First-principles data

formula & symmetry & case & theory & remark & energy of substitution [eV] \\
\hline
RhPtGe2 & Pmn21 & Ru substituting for Rh, 1 in 8 & r2SCAN+rVV10 & doubtful: it includes the strain energy of another functional's geometry & 0.68 \\
Al$_{2}$ScB$_{3}$N$_{6}$ & Cm & Al-site Zn ($\mathrm{Zn_{Al}}$) (site 2 of 2), 1 of 6 replaced & GAM & doubtful: it includes the strain energy of another functional's geometry & 3.07 \\
wurtz-stannite CdAg$_{2}$GeS$_{4}$ & - & Ge-site Si ($\mathrm{Si_{Ge}}$), 1 of 4 replaced & r²SCAN & - & -1.04 \\
lanthanum niobium oxide (LaNbO$_{4}$) & I4$_{1}$/a & Nb-site Re ($\mathrm{Re_{Nb}}$), 1 of 8 replaced & LDA & doubtful: it includes the strain energy of another functional's geometry & 5.57 \\
intermetallic Hf$_{2}$TiGa$_{2}$ & P4/mbm & Ga-site Pb ($\mathrm{Pb_{Ga}}$), 1 of 12 replaced & MS1 & doubtful: it includes the strain energy of another functional's geometry & 1.28 \\
cesium manganese arsenide (CsMnAs) & P4/nmm & Mn-site Al ($\mathrm{Al_{Mn}}$), 1 of 8 replaced & HSE06 & doubtful: it includes the strain energy of another functional's geometry & -1.10 \\
yttrium vanadium oxide (Y$_{2}$V$_{2}$O$_{7}$) & C2/m & O-site S ($\mathrm{S_{O}}$) (site 3 of 3), 1 of 21 replaced & GGA-PBEsol & - & 3.21 \\
intermetallic W$_{2}$Ir$_{3}$Zn & P4/mmm & Zn-site Cd ($\mathrm{Cd_{Zn}}$), 1 of 4 replaced & MS-PBEl & doubtful: it includes the strain energy of another functional's geometry & 1.13 \\